Calculated properties

formula & method & volume per atom [Å3/atom] \\
\hline
cubic Laves phase Al$_2$Lu & optB88-vdW & 19 \\